First-principles data

## ZnBeSe2 (zinc beryllium selenide) [Pmn21], (100) surface
r2SCAN results
ionization potential: 6.17 eV

## CoScTe [F-43m], (110) surface, no spin
r2SCAN results
ionization potential: 3.56 eV

## PdPtF8 (palladium platinum fluoride) [C2], (10-1) surface
r2SCAN+rVV10 results
ionization potential: 8.98 eV

## MgBe2N2 (magnesium beryllium nitride) [P-3m1], (01-11) surface
r2SCAN results
ionization potential: 4.14 eV

## BaTa2O6 (barium tantalum oxide) [P-31m], (10-11) surface
r2SCAN results
ionization potential: 7.26 eV

## LiCoSi2O6 [C2/c], (110) surface, no spin
r2SCAN results
ionization potential: 6.53 eV

## ThGeO4 [P21/c], (110) surface
r2SCAN results
ionization potential: 7.19 eV

## Sr2Pb2TeSe3 [I4/mmm], (100) surface
r2SCAN+rVV10 results
ionization potential: 4.35 eV

## Ba2SrO3 (barium strontium oxide) [Immm], (130) surface
r2SCAN results
ionization potential: 3.21 eV

## Mg2SeS3 [P21], (001) surface
r2SCAN+rVV10 results
ionization potential: 5.83 eV

## La4Ga2O9 (lanthanum gallium oxide) [P21/c], (011) surface
r2SCAN results
ionization potential: 4.92 eV

## Sr2YNbO6 (strontium yttrium niobium oxide) [P21/c], (112) surface
r2SCAN results
ionization potential: 5.80 eV

## Cu2AgBa3S3F3 [Pmmn], (012) surface
r2SCAN results
ionization potential: 3.42 eV

## Sr2IrVO6 [I4/m], (100) surface
r2SCAN+U results
ionization potential: 4.74 eV

## Mo2Sb2O11 [R32], (0001) surface
r2SCAN+rVV10 results
ionization potential: 9.11 eV

## TlCd2O2(BO3) [Pbam], (201) surface
r2SCAN results
ionization potential: 5.85 eV

## KInH4 (potassium indium hydride) [Pnma], (001) surface
r2SCAN results
ionization potential: 6.44 eV

## Ag2MoO4 (silver molybdenum oxide) [Fd-3m], (100) surface
r2SCAN results
ionization potential: 6.30 eV

## RhNbO4 (rhodium niobium oxide) [Pbcn], (001) surface
r2SCAN results
ionization potential: 6.62 eV

## CaO2 [Pa-3], (100) surface
r2SCAN results
ionization potential: 4.25 eV

## Mg3Te2Se [Cmc21], (100) surface
r2SCAN+rVV10 results
ionization potential: 6.35 eV

## Mo3ZrTe6I2 [P63/mmc], (0001) surface
r2SCAN+rVV10 results
ionization potential: 4.64 eV

## LaCeTiO5 (lanthanum cerium titanium oxide) [P21/m], (001) surface
r2SCAN results
ionization potential: 2.32 eV

## KHTe2O6F2 [P-1], (011) surface
r2SCAN+rVV10 results
ionization potential: 7.43 eV